Simulation summary

compound & symmetry & case & theory & result \\
\hline
In$_{4}$N$_{3}$Sb & Pmm2 & - & PBE & energy of formation 0.24 eV per atom \\
Zr$_{2}$TaC$_{2}$N & I4/mmm & neutral nitrogen vacancy, pure-element reservoirs, 30-atom supercell & PET-OMat-S (machine-learned potential) & defect formation energy 2.14 eV \\